We ran DD-r2SCANH on the neutral Al vacancy (V_Al) (site 1 of 5) in ordered Ga₀.₁₂₅Al₀.₈₇₅N (space group No. 38) (48-atom simulation cell) (remark: doubtful: a hybrid seldom loses a moment, so this one has probably kept a false state from its start) and found that its calculated maximum gap around the Fermi energy is 3.379 eV, its calculated energy separation between the highest filled and lowest empty states is 0.000 eV, its total spin magnetic moment of the cell is 0.000 μ_B and its largest local magnetic moment (spin contribution) is 0.519 μ_B.